Formula	Symmetry	Method	Mass density [g/cm³]	Energy above the convex hull of competing phases [meV atom⁻¹]	Atomisation energy per atom [eV/atom]	expt.
LiHF2	I-42d	GGA-PBE	1.71	8	3.86	LiHF2 (R-3m): density = 2.22 g/cm³
lithium tetrafluoroaluminate	No. 216	GGA-PBE	1.31	40	4.92	-